Computed values

compound  space group  system  method  result
IrGe$_2$(111) slab  Fm$\bar{3}$m, cubic  -  RPBE  RPBE adsorption energy of H -0.15 eV; *OH adsorption energy ΔE from RPBE 0.26 eV; RPBE adsorption energy of H relative to that of OH -0.41 eV
Fe$_4$AlGe(31$\bar{2}$) slab  C2/m, monoclinic  -  RPBE  RPBE adsorption energy of O -0.549 eV
β-gallium(III) oxide  C2/m, monoclinic  neutral oxygen vacancy, O-rich growth conditions  r2SCAN  E$_f$ 4.34 eV
NbPd$_6$Al(001) slab  P4/mmm, tetragonal  slab: large  RPBE  RPBE adsorption energy of H -0.13 eV; RPBE adsorption energy of S -1.654 eV; ΔE_H* − ΔE_S* (RPBE) 1.53 eV